Computed values

compound; case; method; remark; result
wurtzite-structure Al0.67Sc0.33N with 6.25% anion-site occupancy by oxygen and 2.08% charge-compensating metal-site vacancies; zero pressure, one Al31Sc16N45O3 SQS; r2SCAN+rVV10; -; "effective coordination number of O 2.9; mean bond length of O 1.899 Å"
Si-doped tetragonal Hf0.5Zr0.5O2 (P42/nmc) with 9.38% of the cation sites substituted; zero pressure, one Zr15Hf14Si3O64 SQS; r2SCAN+rVV10; the tetragonal cell is distorted, and is tetragonal only on average; "effective coordination number of O 2.8; mean bond length of O 2.039 Å"
non-polar Pbcn phase of ZrO2 with 12.5% of the cations replaced by Sc and 12.5% by Ta; zero pressure, one Zr24Sc4Ta4O64 SQS; r2SCAN+rVV10; -; "effective coordination number of O 2.8; mean bond length of O 2.075 Å"
Pca2₁ Hf0.5Zr0.5O2 with 6.25% Ce on the cation sites; (001) film, equibiaxial strain -1%, one SQS realization, cell contents Hf15Zr15Ce2O64; r2SCAN+rVV10; -; "effective coordination number of O 3.4; mean bond length of O 2.137 Å"
tetragonal (P42/nmc) HfO2 co-doped with 6.25 at.% In and 6.25 at.% Ta (cation basis); zero pressure, one Hf28In2Ta2O64 SQS; r2SCAN+rVV10; -; "effective coordination number of O 3.2; mean bond length of O 2.121 Å"
Mg-doped, O-deficient tetragonal Hf0.5Zr0.5O2 (P42/nmc) with Mg on 3.12% of cation sites and compensating vacancies on 1.56% of O sites; epitaxial constraint: polar phase (001), biaxial strain -3%, orientation of lowest energy for this phase, 1 SQS, Zr16Hf15MgO63; r2SCAN+rVV10; -; "effective coordination number of O 3.3; mean bond length of O 2.128 Å"
tetragonal (P42/nmc) Hf0.5Zr0.5O2 with Sc on 12.5% of the cation sites and compensating vacancies on 3.12% of the O sites; clamped to the polar phase's (001) plane at -2% biaxial strain, in its own lowest orientation, one quasi-random Hf14Zr14Sc4O62 cell; r2SCAN+rVV10; -; "effective coordination number of O 3.5; mean bond length of O 2.144 Å"
polar orthorhombic (Pca21) Hf0.5Zr0.5O2 with Ta on 6.25% of the cation sites and N on 3.12% of the anion sites; stress-free, one quasi-random Hf15Zr15Ta2O62N2 cell; r2SCAN+rVV10; -; "effective coordination number of O 3.4; mean bond length of O 2.134 Å; effective coordination number of N 3.6; mean bond length of N 2.100 Å"
Si-doped tetragonal Hf0.5Zr0.5O2 (P42/nmc) with 6.25% of the cation sites substituted; epitaxial constraint: polar phase (001), biaxial strain -1%, orientation of lowest energy for this phase, 1 SQS, Hf15Zr15Si2O64; r2SCAN+rVV10; the tetragonal cell is distorted, and is tetragonal only on average; "effective coordination number of O 3.0; mean bond length of O 2.066 Å"
ZrO2 in the antipolar Pbca structure, dual-substituted on the cation sublattice with 6.25% In and 6.25% Ta; zero pressure, one Zr28In2Ta2O64 SQS; r2SCAN+rVV10; -; "effective coordination number of O 3.4; mean bond length of O 2.141 Å"
polar orthorhombic (Pca21) Hf0.5Zr0.5O2 with Sn on 6.25% of the cation sites and uncompensated vacancies on 1.56% of the O sites; stress-free, one quasi-random Hf15Zr15Sn2O63 cell; r2SCAN+rVV10; -; "effective coordination number of O 3.4; mean bond length of O 2.136 Å"
non-polar orthorhombic (Pbcn) HfO2 with Al on 12.5% of the cation sites, Ce on 6.25% of the cation sites and compensating vacancies on 3.12% of the O sites; stress-free, one quasi-random Hf26Al4Ce2O62 cell; r2SCAN+rVV10; -; "effective coordination number of O 2.8; mean bond length of O 2.054 Å"
polar orthorhombic (Pca21) Hf0.5Zr0.5O2 with Al on 6.25% of the cation sites and compensating vacancies on 1.56% of the O sites; (001) film at +1% biaxial strain, one quasi-random Hf15Zr15Al2O63 cell; r2SCAN+rVV10; -; "effective coordination number of O 3.2; mean bond length of O 2.117 Å"
ZrO2 in the antipolar Pbca structure, dual-substituted on the cation sublattice with 9.38% Al and 9.38% V; zero pressure, one Zr26Al3V3O64 SQS; r2SCAN+rVV10; -; "effective coordination number of O 3.0; mean bond length of O 2.066 Å"
Hf0.5Zr0.5O2:Ti (6.25 cat%) in the monoclinic P21/c phase; epitaxial constraint: polar phase (111), biaxial strain 0%, orientation of lowest energy for this phase, 1 SQS, Hf15Zr15Ti2O64; r2SCAN+rVV10; the monoclinic phase is strongly distorted; "effective coordination number of O 3.1; mean bond length of O 2.111 Å"
Si-doped tetragonal Hf0.5Zr0.5O2 (P42/nmc) with 6.25% of the cation sites substituted; zero pressure, one Hf15Zr15Si2O64 SQS; r2SCAN+rVV10; the tetragonal cell is distorted, and is tetragonal only on average; "effective coordination number of O 3.0; mean bond length of O 2.072 Å"
HfO2 in the antipolar Pbca structure, dual-substituted on the cation sublattice with 6.25% La and 3.12% W; zero pressure, one Hf29La2WO64 SQS; r2SCAN+rVV10; -; "effective coordination number of O 3.3; mean bond length of O 2.131 Å"
Mn-doped, O-deficient tetragonal Hf0.5Zr0.5O2 (P42/nmc) with Mn on 6.25% of cation sites and compensating vacancies on 3.12% of O sites; zero pressure, one Hf15Zr15Mn2O62 SQS; r2SCAN+rVV10; -; "effective coordination number of O 3.4; mean bond length of O 2.144 Å"
Al-doped, O-deficient tetragonal Hf0.75Zr0.25O2 (P42/nmc) with Al on 12.5% of cation sites and compensating vacancies on 3.12% of O sites; zero pressure, one Hf21Zr7Al4O62 SQS; r2SCAN+rVV10; the tetragonal cell is distorted, and is tetragonal only on average; "effective coordination number of O 3.1; mean bond length of O 2.079 Å"
monoclinic (P21/c) Hf0.5Zr0.5O2 with In on 12.5% of the cation sites and compensating vacancies on 3.12% of the O sites; stress-free, one quasi-random Hf14Zr14In4O62 cell; r2SCAN+rVV10; -; "effective coordination number of O 3.4; mean bond length of O 2.133 Å"
Ga-doped, O-deficient tetragonal Hf0.5Zr0.5O2 (P42/nmc) with Ga on 12.5% of cation sites and compensating vacancies on 3.12% of O sites; epitaxial constraint: polar phase (111), biaxial strain +2%, orientation of lowest energy for this phase, 1 SQS, Hf14Zr14Ga4O62; r2SCAN+rVV10; the tetragonal cell is distorted, and is tetragonal only on average; "effective coordination number of O 3.1; mean bond length of O 2.104 Å"
monoclinic (P21/c) ZrO2 where Gd and Ti occupy 12.5% and 6.25% of the cation sites and compensating vacancies occupy 3.12% of the O sites; zero pressure, one Zr26Gd4Ti2O62 SQS; r2SCAN+rVV10; -; "effective coordination number of O 3.3; mean bond length of O 2.133 Å"
antipolar Pbca phase of ZrO2 with 6.25% of the cations replaced by La, another 3.12% by Ge and 1.56% of the O atoms removed for charge compensation; zero pressure, one Zr29La2GeO63 SQS; r2SCAN+rVV10; -; "effective coordination number of O 3.3; mean bond length of O 2.137 Å"
polar orthorhombic HfO2 (space group Pca2_1) with 12.5% of the cations replaced by Al and 12.5% by Nb; zero pressure, one Hf24Al4Nb4O64 SQS; r2SCAN+rVV10; -; "effective coordination number of O 3.1; mean bond length of O 2.071 Å"